Formula, Space group, Functional, D(EF) [per eV per atom]
Au2MnPd, I-4m2, r2SCAN, 0.27
Fe2Ga2PtRhTi2, P-4m2, r2SCAN, 0.27
Hf4Ni3Al16, P4/mmm, r2SCAN, 0.39
AuCu6Sn, P-6m2, r2SCAN, 0.31
CGe2Mn2Sc2, C2/m, r2SCAN, 0.43
Ba2Pt6GaSn, C2/m, r2SCAN, 0.32
CuInTiZn, Pmmm, r2SCAN, 0.39
Cu4Ga3PdSr2, P-4m2, r2SCAN, 0.43
CuInNiPt, F-43m, r2SCAN, 0.45
Au3InSr2, Fmmm, r2SCAN, 0.59
Co3Ga16Gd4, P4/mmm, r2SCAN, 0.18
B4MnTaW2, Pmm2, r2SCAN, 0.29
Ga2Ir2LaSc, P-3m1, r2SCAN, 0.74
Hf2RuTa3, P6_3/mmc, r2SCAN, 0.39
Ba2NiRh, R3m, r2SCAN+rVV10, 0.33
CaCu2Ni, R-3m, r2SCAN, 0.43
Ba2BiCu4O8, Cmmm, r2SCAN+U, 0.16
Ta4NiAs, I422, r2SCAN, 0.51
MgPt2In, Pmm2, r2SCAN, 0.25
Al3Ga2Mg2, C2/m, r2SCAN, 0.26
GeLuPd2, Pnma, r2SCAN, 0.28
K3NpV2Se6, C2/m, r2SCAN+rVV10, 0.61
Ca2MgPd3Sb4, P-4m2, r2SCAN, 0.39
TlMn2O4, C2/c, r2SCAN+U, 0.14